Q: What does an optimally tuned hybrid with spin-orbit coupling give for CsH2PO2 [Pnma]?
A: The computed band gap is 8.93 eV.

Q: What does DFT-r2SCAN give for ZnSc2O4 spinel?
A: The static dielectric constant κ is 15.5.

Task: estimate the phonons at Γ and the response to a field (r2SCAN) result for Mg3ZnTe4 [P-43m].
Answer: ε_static as supplied to AMSET 8.1 and effective energy of the polar optical phonons 31 meV

Task: estimate the DFT-HSE06 result for Na2MgSnS4 [P2/m].
Answer: computed minimum vertical gap between the valence and conduction bands 1.87 eV

Q: What does r2SCAN+rVV10 give for Sb4P3S [Pm]?
A: The average volume per atom is 23.3 A^3/atom.

Task: estimate the the Boltzmann equation for a metal (r2SCAN, scaled by Ziman's formula, with PBEsol's spin-orbit correction) result for Ti3Ta2B6 [Cmmm].
Answer: phonon-limited electrical resistivity at 77 K from the Ziman formula 0.83 μΩ cm

Q: What does r2SCAN+rVV10 give for Cu2ZnGeTe4(211) [I-42m]?
A: The specific surface energy is 0.54 J/m².

Task: estimate the DFT-r2SCAN result for D022 VAl3.
Answer: rms group velocity of electrons at the Fermi energy 2.01 10⁵ m/s, unscreened plasma frequency along a 1.12 eV, intraband plasma frequency for b-axis polarisation 1.12 eV and Drude plasma frequency for E ∥ c 1.33 eV

Q: What does Meep, on r2SCAN give for ScHf2Sb [I-4]?
A: The polarization extinction ratio (PER) of the wire grid at 365 nm is 25.2 dB and the wire-grid transmittance T at λ = 365 nm is 65 %.

Q: What does r2SCAN, from the Fermi surface give for Ag4Zn3Al2 [P-1]?
A: The mean intraband plasma frequency is 6.86 eV.

Q: What does AMSET without the carriers' screening of phonons (r2SCAN's bands fitted to HSE06's, with spin-orbit coupling) give for pyrite-type CdS2?
A: The ratio of POP to total scattering rate for holes in the pristine crystal at T = 600 K is 99 %, the p-type power factor anisotropy at 600 K (AMSET, best-axis peak over worst-axis value at the same doping) is 1.0, the (S²σ)_max for hole doping along the highest-PF axis (AMSET, T = 600 K) is 15.2 μW/(cm K²), the hole conductivity σp from AMSET (10¹⁹ holes/cm³, 600 K) is 20 S/cm and the hole drift mobility μ computed using AMSET at a carrier density of 10¹⁹ cm⁻³ and 600 K is 13 cm²/Vs.

Task: estimate the Meep, on r2SCAN result for Co5Ga6 [Immm].
Answer: contrast for dense lines and spaces on the mask 94.0 % and mask-induced best-focus difference between two pitches 5.9 nm